Computed values

When MoO$_{3}$_ads on molybdenum (111) is calculated with detailed balance with unit sticking on optB88-vdW//rev-vdW-DF2 (remark: the same calculation in rev-vdW-DF2 missed its lab check on binding energies), the log₁₀ of the desorption rate coefficient in s⁻¹ at 200 °C is -63.8, the log₁₀ of the desorption rate coefficient in s⁻¹ at 300 °C is -49.5 and the log₁₀ of the desorption rate coefficient in s⁻¹ at 400 °C is -39.5.